Task: estimate the r²SCAN result for an O atom (bonded to 2 Ga and 2 Zn; 3.79 Å from the defect) at interstitial H (charge +1; as a hydroxyl; nearest metals Ga at 2.2 Å, Zn at 2.4 Å, Zn at 2.6 Å, Ga at 2.9 Å and In at 2.9 Å) in amorphous In-Ga-Zn oxide (In:Ga:Zn = 2:1:3) (remark: not checked against measurements; a learned potential made the glass; without the cell's charged background, about 0.2 eV higher per unit of positive charge; with the core hole its sign may differ).
Answer: O 1s BE shift (initial state only) vs. mean O BE of the defect-free film 0.29 eV and initial-state contribution to the O 1s binding energy shift, referenced to the same atom with no defect present 0.25 eV

Task: estimate the PBEsol on r2SCAN+rVV10 geometries result for a shorted capacitor of polar (Pca21) HfO2 (001) between Mo(110) electrodes (8 cation planes thick, bcc Mo strained to fit the film, abrupt single-domain model, polarization counted from cubic fluorite, with 1/2 O removed and 1/2 N added for each outermost cation at its top interface, polarized away from the top interface) (remark: not checked against measurements).
Answer: internal electric field along the film normal (positive along the polarization) 1.5 MV/cm

Task: estimate the r²SCAN result for a Ga atom (bonded to 4 O; 2.93 Å from the defect) at interstitial H (charge +1; as a hydroxyl; nearest metals Ga at 2.5 Å, In at 2.6 Å, Ga at 2.6 Å, In at 2.6 Å and Ga at 2.7 Å) in amorphous ternary oxide containing indium and gallium in a mole ratio of 1 to 5 (remark: such values missed their lab check; a learned potential made the glass).
Answer: ⁷¹Ga NMR quadrupolar coupling parameter C_Q 22.0 MHz and quadrupolar asymmetry parameter η$_{Q}$ 0.51

Task: estimate the PBEsol on rescaled r2SCAN geometries result for an excess nitrogen atom in a-Ti$_{35}$Si$_{22}$N$_{43}$ (mean over cells, without zero-point energy) (remark: not checked against measurements; a most stable site has a host atom moved to another place, and a lower one may have been missed; exchange with the host's own atoms wasn't searched, and may be easier; for H in metallic glasses such barriers are mostly above the measured ones; a learned potential made the glass).
Answer: E$_{a}$,diff 2.26 eV

Task: estimate the r²SCAN result for interstitial O atom in the vicinity of the a-Al$_{2}$O$_{3}$/a-InGa$_{3}$Zn$_{2}$O$_{8}$ interface (0.2 Å into the amorphous Al2O3 from interface 1, bonded to 1 Ga + 1 O at charge +1, bonded to 2 Ga + 1 Zn at charge -2) (remark: one site in one model; shallow levels aren't counted; its depth differs with its charge).
Answer: equilibrium trap charge state with E$_{F}$ at E$_{v}$ of a-InGa$_{3}$Zn$_{2}$O$_{8}$ 1 e and defect charge state with the Fermi level at the conduction band edge of amorphous InGa$_{3}$Zn$_{2}$O$_{8}$ -2 e

Q: What does r2SCAN+rVV10 on rescaled r2SCAN geometries give for C bound to the Mo vacancy in molybdenum silicide (Mo$_{3}$Si) [Pm$\bar{3}$n, #223] (C next to 1 Si and 5 Mo) (remark: not checked against measurements)?
A: The binding energy of interstitial carbon to the vacancy excluding ZPE (positive for attraction) is 2.37 eV and the vacancy trap binding energy for the carbon interstitial (attraction positive, r2SCAN ZPVE included) is 2.40 eV.

Task: estimate the rev-vdW-DF2 result for the reaction CH3CCH* → CH2CCH* + H* on Mo/Si-terminated tetragonal MoSi2(110).
Answer: carbon-hydrogen distance in the activated complex (bond being broken) 1.67 Å, imaginary frequency of the transition state (magnitude, rigid slab) 720 cm⁻¹, Q$_{ads}$^TS (Bader, net) -1.90 e and ZPE correction to E$_{a}$,fwd -0.17 eV

Task: estimate the HSE result for Hf$_{0.5}$Zr$_{0.5}$O$_{2}$:(Sc,F) in the polar Pca2₁ phase, 3.12% cation-site Sc and 1.56% anion-site F (stress-free, one quasi-random Zr16Hf15ScO63F cell, single domain, axis 1 the long one and 3 along the polarization as counted from fluorite) (remark: not checked against measurements).
Answer: piezoelectric strain constant d$_{33}$ -1.5 pm/V, piezoelectric strain constant d$_{31}$ -4.0 pm/V, piezoelectric strain constant d$_{32}$ -2.0 pm/V, piezoelectric strain constant d$_{15}$ -3.8 pm/V, piezoelectric strain constant d$_{24}$ 6.0 pm/V and effective piezoelectric coefficient d33,f of a clamped film along c -3.21 pm/V

Task: estimate the PBEsol on HSE06 geometries result for Na on Al's site in wurtzite AlN [P63mc] (charge -1, spin 1/2, about Cs symmetry, nucleus: Al with 4 N at 1.81 to 1.91 Å, 5.12 Å from the atom with the most spin, mean of 2 alike).
Answer: ²⁷Al nuclear quadrupole coupling constant (NQCC) -6.87 MHz and N↑ − N↓ in the atom's Voronoi cell 0.002 electrons

Q: What does HSE06 + transition-state theory with a kT/h prefactor give for oxygen vacancy near the a-ZrO$_{2}$/a-Al$_{2}$O$_{3}$ interface (0.1 Å into the amorphous Al2O3 from interface 1, total charge +2, reaction: H in the O vacancy + H on a nearby anion → the vacancy + H2) (remark: one path at one site in one model; may include a change elsewhere in the stack; not checked against measurements)?
A: The common logarithm of the forward rate coefficient in s⁻¹, with zero-point correction, at 125 °C is 8.7 and the common logarithm of the forward rate coefficient in s⁻¹, with zero-point correction, at 400 °C is 10.6.

Q: What does PBEsol on rescaled r2SCAN geometries give for interstitial N paired with Mn substituting for Ru in Ru [P6$_{3}$/mmc, #194] (96-site supercell, 1.90 Å apart, sharing 2 host neighbours, N beside 5 Ru) (remark: not checked against measurements; the functionals find different magnetic states)?
A: The binding energy (positive for attraction) is 0.588 eV.

Task: estimate the harmonic transition-state theory on rev-vdW-DF2 result for the reaction BH2I* → BH2* + I* on Mo(111) (remark: this method missed its lab check on barriers; no saddle was found on the path).
Answer: log₁₀ of the forward rate constant k$_{f}$ (s⁻¹) at 200 °C 12.8, log₁₀ of the forward rate constant k$_{f}$ (s⁻¹) at 300 °C 12.9, log₁₀ of the forward rate constant k$_{f}$ (s⁻¹) at 400 °C 13.1 and log10 of the reactive sticking probability at 300 °C 0.0

Task: estimate the r²SCAN result for a Ga atom (neighbours O at 1.84, 1.86, 1.87 and 2.18 Å; H at 2.05 Å; nearest metal Ga at 2.89 Å; 1.92 Å from the defect) at an O vacancy holding one H (charge 0; as H on metal; the missing O was bonded to 2 In and 2 Ga; nearest metals Ga at 1.9 Å, Ga at 2.1 Å, In at 2.2 Å, In at 2.6 Å and Ga at 3.4 Å) in amorphous ternary oxide containing indium and gallium in a mole ratio of 2 to 1 (remark: not checked against measurements; a learned potential made the glass; the structure isn't a minimum in HSE06; it may ionize in a larger cell; this method's Ga and In couplings were 30 to 70% too small in two measured radicals; the isotropic part lacks core polarization; this form is never the stable one in HSE06).
Answer: isotropic hyperfine coupling a$_{iso}$ of gallium-69 316 MHz, smallest-magnitude principal value of the ⁶⁹Ga hyperfine tensor 300 MHz, gallium-69 principal hyperfine parameter A of intermediate magnitude 301 MHz and gallium-69 principal hyperfine parameter A of largest magnitude 346 MHz

Q: What does transition-state theory on r2SCAN+rVV10 give for a single Bi atom adsorbed at an A-type, square-microfaceted step of Au(111) (remark: this method missed its lab check on barriers)?
A: The k$_{terrace}$ per path for hopping (T = 25 °C) is 5.5e+09 s⁻¹, the k$_{terrace}$ per path for hopping (T = 100 °C) is 1.7e+10 s⁻¹ and the k$_{terrace}$ per path for hopping (T = 250 °C) is 6.4e+10 s⁻¹.

Task: estimate the r²SCAN result for an In atom (bonded to 4 O at 2.05 to 2.15 Å) in amorphous ternary oxide containing indium and gallium in a mole ratio of 1 to 2 (defect-free, quenched sample 8) (remark: such values missed their lab check, which had only other elements; a learned potential made the glass).
Answer: nuclear quadrupole interaction constant C_Q(¹¹⁵In) 274 MHz and quadrupolar asymmetry parameter η$_{Q}$ 0.51

Task: estimate the PBE0-D3(BJ)/SMD//B3LYP-D4 result for the aqueous cleavage of the Hf-O bond of Hf(OH)3-OHf(OH)3 (a cluster model of HfO2) by HF (1 further explicit water, etchant at 1 mol/L, a path on which the metal first binds the new group) (remark: this method missed its lab check; includes the metal's uptake of water; the metal may hold too few waters; forms with a further bridge, which can be much lower, were left out).
Answer: G(reactant complex) − G(separated reactants) at 25 °C -19.2 kJ/mol, ΔG‡(TS1) vs. separated reactants (Hf–F formation + H transfer, 25 °C) -4.4 kJ/mol, ΔG for forming the first intermediate, with the bond unbroken and a new non-water ligand on the metal, from the separate reactants at 25 °C -73.8 kJ/mol, Gibbs energy ΔG of transition state 2 (transfer of hydrogen) relative to the infinitely separated reactants at 25 °C -33.9 kJ/mol, G$_{rel}$ of intermediate 2 after coordination of a new non-water ligand to the metal and before bond cleavage (25 °C, reference: separated reactants) -71.9 kJ/mol and relative Gibbs energy of TS3 (Hf-O scission, 25 °C, separated reactants = 0) -12.3 kJ/mol

Task: estimate the RPBE//rev-vdW-DF2 result for the reaction Al(C2H5)2(acac)* → Al(C2H5)(acac)* + C2H5* on Al/Cu-terminated η2-CuAl(001) (axes b < c < a) (acac: acetylacetonate) (remark: this method puts whole depositions too far uphill).
Answer: Δ$_{r}$E for separately adsorbed species -0.70 eV

Q: What does r2SCAN with half a core hole give for an O atom (neighbours Zn at 1.96 Å (which has 4 O), Zn at 1.98 Å (5 O), In at 2.13 Å (5 O), Zn at 2.23 Å (4 O)) in amorphous ternary oxide containing indium and zinc in a mole ratio of 1 to 5 (defect-free, quenched sample 2, 1 eV broadening, energy scale calibrated to ZnO's measured peak) (remark: not checked against measurements; a learned potential made the glass)?
A: The cross section at the 1st of 3 maxima in the O K-edge NEXAFS spectrum is 0.94 Mb, the X-ray absorption cross-section σ at the 2nd of 3 O K-edge peaks is 1.02 Mb and the O K-edge XAS peak height (absolute cross section, 3rd of 3 peaks) is 0.60 Mb.

Task: estimate the DD-r2SCAN result for tin substituting for aluminum ($\mathrm{Sn_{Al}}$) in aluminum arsenide (AlAs) (in its lowest form at each charge) (remark: not checked against measurements).
Answer: V$_{rel}$ (q = +1, E$_{F}$ = VBM) 9.4 Å3, relaxation volume for q = +1, E$_{F}$ at the CBM 6.5 Å3, ∂E^f/∂ε$_{biax}$, (001) plane, tensile ε > 0, q = +1, E$_{F}$ = VBM -48 meV/% and ∂E$_{form}$/∂ε for [110] uniaxial loading with free lateral relaxation, tensile strain positive, charge +1, Fermi energy at the VBM -24 meV/%

Task: estimate the rev-vdW-DF2 result for a stack of α-In2Se3 (fourfold side down), α-In2Se3 (fourfold side up) and α-In2Se3 (fourfold side down) (bottom to top) in AbBcA CaBbC AbBcA stacking (sites lettered from the bottom, anions in capitals) (remark: not checked against measurements; sensitive to the choice of valence shells).
Answer: binding energy per pair of adjacent layers 16.32 meV/Å²

Task: estimate the GGA-PBEsol result for the band of the symmetric C-H stretch of CH3 bonded to N (2 modes per cell) at the reacting site after the step SiMe3* → SiMe2* + Me* (earlier: SiMe3(NMe2) dissociates at its bond to NMe2) on bare aluminum (111) substrate (1.1 nm² cell) (remark: such values missed their lab check in r2SCAN+rVV10; the product may have lower forms).
Answer: intensity-weighted band center in the harmonic approximation 2889 cm⁻¹

Task: estimate the r2SCAN on HSE06 geometries result for Al on C's site next to Al on C's site in C [Fd-3m] (charge +1, spin 1/2, about Cs symmetry, nucleus: C with 4 C at 1.53 to 1.54 Å, 2.4 Å from the atom with the most spin, mean of 2 alike) (remark: in a test radical the isotropic part was over 25% off the all-electron value).
Answer: ¹³C Fermi contact term a 16.1 MHz and anisotropic ¹³C HFC A$_{aniso}$ (A∥ = A$_{iso}$ + 2A_aniso) 4.89 MHz

Q: What does PBE0-D3(BJ) on r2SCAN+rVV10 geometries give for the reaction Si-Si + NH3 → Si-NH2 + H-Si of one molecule with one Si-Si bond in amorphous SiO_x network with stoichiometry x = 1.75 (represented by Si$_{40}$O$_{70}$) (at one 2.32 Å bond picked as typical, with the attacked Si bonded to 3 O and 1 Si, and the leaving Si to 2 O and 2 Si at angles of 106°, 106° and 117° to the bond) (remark: not checked against measurements; the glass is a bond-switching model; other bonds change too)?
A: The energy of the pre-reaction complex relative to the gas-phase molecule and the bare glass is -0.10 eV.

Task: estimate the r2SCAN on HSE06 geometries result for a substitutional silver atom ($\mathrm{Ag_{Ge}}$) in Ge (at the measured lattice, charge -2, spin 1/2, about Cs symmetry, nucleus: Ge with 4 Ge at 2.45 to 2.46 Å, 4.01 Å from the atom with the most spin, mean of 2 alike) (remark: probably depends on the cell's size; sensitive to the k-mesh).
Answer: N↑ − N↓ in the atom's Voronoi cell 0.032 electrons

Task: estimate the r2SCAN+rVV10 result for tris(dimethylamino)silane on bare palladium (111) (coverage 0.95 per nm², reacted: split into SiC6H18N3 (on Pd) and H (on Pd), 1 Si-H bond opened) (remark: this method missed its lab check; other products may be lower).
Answer: energy change on reactive adsorption of the gas-phase molecule (negative if exothermic) -3.27 eV

Q: What does r2SCAN+rVV10 give for the removal of one surface atom as NH3(g) on NbN(100) surface carrying 10.3 adsorbed hydrogen atoms per nm², with no adsorbates beforehand (0.78 nm² cell) (remark: not checked against measurements; a rebuilt layer, which a real surface needn't reach; an upper bound)?
A: The minimum removal energy over the sites sampled, any ligands coming from the surface is 1.79 eV.

Task: estimate the r2SCAN+rVV10 result for the band of the O-H stretch of hydrogen-bonded OH bonded to Si (the lower in wavenumber of 2 such; 2 modes per cell) at the reacting site before the step O-H* + SiMe3(NMe2) → O-SiMe3* + HNMe2 on α-quartz SiO2(0001) with 9.7 geminal silanols per nm² (1.4 nm² cell).
Answer: d$_{avg}$ of the bonds involved in the stretching mode 0.980 Å, Cartesian force constant of the bonded pair projected onto the bond axis 41.2 eV/Å² and H···O H-bond distance 1.79 Å

Task: estimate the B3LYP-D4/C-PCM result for the aqueous cleavage of the Ge-H bond of Ge(GeH3)3-H (a cluster model of germanium) by F⁻ with NH4⁺ (3 further explicit waters, etchant at 1 mol/L, its parts already together, direct path with no adduct) (remark: this method missed its lab check; ωB97M-V's barriers for Ge and SiGe are far above those from measured etch rates).
Answer: free-energy increase ΔG at 25 °C between the two states identified by ωB97M-V as setting the barrier 148.1 kJ/mol

Task: estimate the LDA on r2SCAN+rVV10 geometries result for a free-standing (110) film of 6 cation layers cut from tetragonal (P42/nmc) HfO2 (indexed on a 3.6 × 3.6 × 5.2 Å cell, with 2 NH3 taken up on each face per 26 Å² cell) (remark: not checked against measurements; it may have no barrier to the lower form; only metastable).
Answer: specific surface energy (mean of both faces, relative to the crystal and free NH3 at 0 K) 0.50 J/m2 and energy with respect to the bulk monoclinic (P21/c) phase and isolated NH$_{3}$ at 0 K 250.6 meV per cation

Task: estimate the rev-vdW-DF2 result for CH3 adsorbed on Si-terminated NiSi2(111) precovered with 7.8 CO per nm² (1.15 nm² cell) (remark: the surface itself rearranges; the layer rearranges into a lower form than its reference; the layer has a lower arrangement that the search missed; the layer is metastable).
Answer: Bader charge on the adsorbate (net) -0.59 e, adsorption-induced work function shift Δφ -0.09 eV and largest harmonic frequency of the adsorbed species 3031 cm⁻¹

Task: estimate the CCSD(T)//ωB97X-D3(BJ) result for the gas-phase dissociation ZnMe(NC4H8) → ZnMe + NC4H8 (ligand: pyrrolidino) (remark: not checked against measurements).
Answer: bond dissociation energy D_0 3.19 eV

Q: What does rev-vdW-DF2//r2SCAN+rVV10 give for the etch step *ReBr3 + *Br → ReBr4(g) (the Re is an adatom, and takes Br from the terrace) on Re(0001) whose terrace holds 3.8 Br atoms per nm² (1.05 nm² cell) (remark: not checked against measurements; other bonds change too; the open-shell product is less sure)?
A: The largest cumulative energy rise from any state to a later one on the reaction and desorption pathway is 6.40 eV.